DFT results

Crystal, Symmetry, Functional, Result
HfLaZn17, R3m, r2SCAN meta-GGA, resistivity times mean free path along worst axis 24.2 ×10⁻¹⁶ Ω m²
Sc2CuAg, P4/mmm, r2SCAN meta-GGA, resistivity times mean free path along worst axis 10.9 ×10⁻¹⁶ Ω m²
Co6FeRh, Amm2, r2SCAN meta-GGA, resistivity times mean free path along worst axis 9.93 ×10⁻¹⁶ Ω m²; spin polarisation of current 53 %
Ge2PtY, Cmcm, r2SCAN meta-GGA, resistivity times mean free path along worst axis 32.3 ×10⁻¹⁶ Ω m²
BaCa4Rh2, Ima2, r2SCAN meta-GGA, resistivity times mean free path along worst axis 62.4 ×10⁻¹⁶ Ω m²
Cu5Rh, C2/m, r2SCAN meta-GGA, resistivity times mean free path along worst axis 13.4 ×10⁻¹⁶ Ω m²
Mg3Zn2Ga3, Cmcm, r2SCAN meta-GGA, resistivity times mean free path along worst axis 18.3 ×10⁻¹⁶ Ω m²
Pd2PtTe4, C2/m, r2SCAN meta-GGA, resistivity times mean free path along worst axis 21.5 ×10⁻¹⁶ Ω m²